Crystal, Space group, Case, Theory, Remark, Result
gas-phase dissociation SnCl3(acac)⁺ → SnCl3 + acac⁺ (rearranged), -, acac: acetylacetonato, ωB97M-V//ωB97X-D3(BJ), not checked against measurements, dissociation energy at 0 K 2.43 eV
amorphous In-Ga-Zn oxide (In:Ga:Zn = 2:2:1), -, "O atom (bonded to 3 In and 1 Ga; to 2 In and 1 Ga without the defect; 3.64 Å from the defect) at interstitial H (charge +1; as a hydroxyl; nearest metals Zn at 2.4 Å, In at 2.6 Å, In at 2.7 Å, Zn at 2.8 Å and Ga at 2.9 Å)", DFT (r2SCAN), "not checked against measurements; a learned potential made the glass; without the cell's charged background, about 0.2 eV higher per unit of positive charge; with the core hole its sign may differ", initial-state O 1s binding-energy shift (relative to its element's mean in the defect-free film) 0.20 eV; initial-state O 1s binding-energy shift (relative to the same atom without the defect) 0.40 eV
SiC, P6₃mc, "4H phase, sheared along [11̄00] on (0001), remaining stresses zero", DFT (r2SCAN), -, true shear stress (at 1.4% shear strain) 2.42 GPa; true shear stress (at 3.5% shear strain) 6.02 GPa; true shear stress (at 7% shear strain) 11.8 GPa; true shear stress (at 10.5% shear strain) 17.2 GPa; true shear stress (at 14% shear strain) 22.1 GPa; true shear stress (at 17.5% shear strain) 26.3 GPa
atomic C adsorbed on Mo/Si-terminated tetragonal MoSi2(110), -, -, rev-vdW-DF2, this method missed its lab check, formation energy (against CH4(g) and H2(g)) 1.41 eV
(0001) face of beta-Si₃N₄ carrying 6.0 NH₂ sites and 6.0 NH sites per nm², -, "band of the symmetric N-H stretch of hydrogen-bonded NH2 bonded to Si (one mode per cell) at the reacting site after the step Mo(CO)6 → Mo(CO)5* + CO, supercell cross-section 1.5 nm²", DFT (PBEsol), the product may have lower forms, mean length of the stretching bonds 1.024 Å
anti-aligned HfS₂-on-GaS bilayer in the AbbA BaC registry, -, "stacking listed bottom to top, anions in uppercase, layers strained to a common in-plane lattice constant", r2SCAN+rVV10, not checked against measurements, calculated band gap 1.21 eV
short-circuited W(110)/Hf₀.₅Zr₀.₅O₂(001)/W(110) capacitor with a polar Pca2_1 film, -, "8 cation planes thick, ordered alloy, bcc W strained to fit the film, abrupt single-domain model, polarization counted from cubic fluorite, with Ti in place of all the outermost cations at its top interface, polarized toward the top interface, at the interface that the polarization points away from", r2SCAN+rVV10, not checked against measurements, areal density of contacts from the film's Zr to the electrode's W 13.9 per nm²; shortest length of contacts from the film's Zr to the electrode's W 2.95 Å; mean length of contacts from the film's Zr to the electrode's W 3.42 Å
InGaZnO4, P2/m, "Cr on Ga's site, with its cations ordered, net spin 2 μB at charge +1 and 3 μB at charge 0", DD-r2SCAN, such values missed their lab check, vertical emission energy if radiative (electron capture at charge +1) 0.36 eV; vertical photoionization energy (electron release from charge 0) 3.24 eV; vertical emission energy if radiative (hole capture at charge 0) 0.85 eV; vertical photoionization energy (hole release from charge +1) 3.72 eV